[rev-vdW-DF2//r2SCAN+rVV10] Pt(MeCp)Me3 adsorbed on aminated monoclinic HfO2(001), with 3.8 bridging NH2 and 3.8 bridging OH per nm², coverage 0.95 per nm², intact (remark: not checked against measurements; the surface is metastable, as it has a lower form): adsorption energy (negative if bound) = -0.55 eV